DFT results

r²SCAN gives InSc7N8 (R-3m) a CBM effective mass of 0.37 m_e.

r²SCAN gives Cd4AtI7 (Cm, #8) (remark: doubtful) a CBM effective mass of 0.44 m_e.